With transition-state theory on HSE06-D3(BJ)//r2SCAN+rVV10, we obtain for the reaction Ru(chd)(CO)3 → Ru(chd)(CO)2* + CO (Ru(chd)(CO)3 = tricarbonyl(1,3-cyclohexadiene)ruthenium) at a full inhibitor layer of butylphosphonic acid (bound by BuPO3H2 + OH* → PC4H10O3* + H2O; 3.4 per nm²), less one molecule per cell, on a-SiO2 (4.1 OH/nm²) (1.45 nm² supercell, gas pressure 10 Pa) (remark: not checked against measurements; from a constrained structure, not a true saddle; one patch of a glass that a learned potential made; the slab has a lower form; with estimated vibrations) a lg(r_net / s⁻¹) per site, competing pathways excluded, T = 150 °C of -17.8, a lg(r_net / s⁻¹) per site, competing pathways excluded, T = 250 °C of -14.4 and a lg(r_net / s⁻¹) per site, competing pathways excluded, T = 350 °C of -12.1.
With transition-state theory on optB88-vdW//r2SCAN+rVV10, we obtain for the reaction NH2* + toluidine → C7H8N* + NH3 (toluidine = p-toluidine) on amorphous Si3N4 with 4.3×10¹⁴ cm⁻² NH2 and 4.3×10¹⁴ cm⁻² NH (1.16 nm² supercell, gas pressure 10 Pa) (remark: r2SCAN+rVV10 missed its lab check on sticking probabilities; crowded by its periodic images; its edge-sharing tetrahedra may be unusually reactive; one patch of a glass that a learned potential made; the slab has a lower form; with estimated vibrations) a lg(r_net / s⁻¹) per site, competing pathways excluded, T = 150 °C of -11.5, a lg(r_net / s⁻¹) per site, competing pathways excluded, T = 250 °C of -9.7, a lg(r_net / s⁻¹) per site, competing pathways excluded, T = 350 °C of -8.4 and a lg(r_net / s⁻¹) per site, competing pathways excluded, T = 450 °C of -7.5.